Within rSCAN, LaRhH6 (space group R-3m) is found to have a calculated smallest direct gap of 2.659 eV.

aluminum tetraoxycarbide (Al4CO4) (space group Cmc21, No. 36) (ε_biax = +1% in the (001) plane) was studied in MS-PBEl, where its energy relative to the unstrained cell equals 1.814 meV/atom and its mean in-plane stress, positive in tension equals 2.446 GPa.